[ωB97M-V//ωB97X-D3(BJ)] gas-phase dissociation SnCl3(NEt2) → SnCl2(NEt2) + Cl (remark: not checked against measurements): bond dissociation energy at 0 K = 3.33 eV
[rev-vdW-DF2] cyclo[CH2CH2CH2CH2CH2CH2CH2CH2] adsorbed on Al-terminated θ-CuAl2(001) (remark: this method missed its lab check on binding energies): ΔG_ads (harmonic approximation, 200 °C, 10 Pa) = 0.67 eV, ΔG_ads (harmonic approximation, 300 °C, 10 Pa) = 0.91 eV, ΔG_ads (harmonic approximation, 400 °C, 10 Pa) = 1.15 eV
[DFT-r2SCAN] amorphous In-Ga-Zn-O (In:Ga:Zn = 1:3:6), Zn atom (bonded to 4 O; 3.62 Å from the defect) at an O vacancy (charge +2; the missing O was bonded to 1 In and 2 Zn; nearest metals In at 2.3 Å, Zn at 2.6 Å, Zn at 2.9 Å, Zn at 2.9 Å and Zn at 3.1 Å) (remark: not checked against measurements; a learned potential made the glass; without the cell's charged background, about 0.2 eV higher per unit of positive charge; with the core hole its sign may differ): initial-state ΔBE(Zn 1s) vs. the Zn mean in the defect-free film = 0.32 eV, Zn 1s binding energy shift in the initial-state approximation, relative to the same atom without the defect = 0.19 eV
[r2SCAN + T-matrix and Boltzmann transport] cubic boron arsenide, N interstitial (N_i), +1 charge state, excluding phonon scattering by free carriers (remark: this method missed its lab check on dopants that give free carriers; rough, as an atom is too loosely held to be harmonic): concentration of defects at which the phonon thermal conductivity at 300 K falls by 10% = 5.1e+17 cm^-3, concentration of defects at which the phonon thermal conductivity at 300 K falls by 50% = 5.3e+18 cm^-3
[rev-vdW-DF2] RhI3* on Rh(111) (remark: this method missed its lab check on binding energies): ΔG_ads (harmonic approximation, 200 °C, 10 Pa) = -5.16 eV, ΔG_ads (harmonic approximation, 300 °C, 10 Pa) = -4.87 eV, ΔG_ads (harmonic approximation, 400 °C, 10 Pa) = -4.59 eV
[DFT-r2SCAN] monoclinic IGZO [P2/m], Al-Si pair (AlGa–SiGa), Ga and Zn ordered in rows, charge +1, C1 but nearly Cs symmetry, local vibrational mode: the 4th highest of 6: fractional contribution to the mode's kinetic energy from the larger contributor of 2 oxygen atoms 1.66 Å from the defect's silicon = 0.23, modal KE fraction (O neighbour, 1.74 Å from defect Al) = 0.22, KE(O)/KE(mode) for O at 1.66 Å from defect Si (lower ratio of 2 such atoms) = 0.22, modal KE fraction (O neighbour, 1.63 Å from defect Si) = 0.11, kinetic energy distribution (KED) fraction for the Al atom in the defect = 0.10, kinetic energy distribution (KED) fraction for the Si atom in the defect = 0.08
[r2SCAN+rVV10] a-Ta2O5 with an OH site density of 4.7 sites/nm², reaction C4H12NOSi* + H2 → C4H13NOSi + H* at a full inhibitor layer of bis(dimethylamino)dimethylsilane (bound by SiMe2(NMe2)2 + H* → SiC4H12N* + C2H7N; 3.1 per nm²), surface cell area 1.27 nm² (remark: this method missed its lab check on layers' densities and losses; an unconfirmed saddle; one patch of a glass that a learned potential made; the slab has a lower form): activation energy from the adsorbed state = 1.69 eV, apparent barrier (transition state vs. separated reactants) = 1.66 eV
[DFT-PBEsol] P on the Al sublattice at the Σ9 (221)[1-10] symmetric tilt GB of CsCl-ordered RuAl, 1 solute atom per 0.80 nm² (remark: not checked against measurements): Δ(2γ_int) per solute atom in the Rice-Wang model, solute at its most stable site on either fracture surface (negative = embrittling) = -0.15 eV